DFT results

Compound	Symmetry	System	measured	Theory	Remark	Result
SnGeS2Se2	Pm, No. 6	free-standing 2D crystal, 2-layer	-	LDA	doubtful	IP 6.33 eV
Fe2O3	R-3c	(10-11) surface, 5.8 Å film	-	PBEsol	-	magnetic moment per atom 0.79 μB per atom
Ca2WN2	C2/m, No. 12	(010)-oriented surface, film 7.8 angstroms in thickness	-	RPBE	-	workfunction 2.31 eV
α-quartz SiO2	P3221	(0001) surface, 9.2 Å film	SiO2 (amorphous): electron affinity 0.9 eV (298 K)	LAK	-	electron affinity (EA) 4.62 eV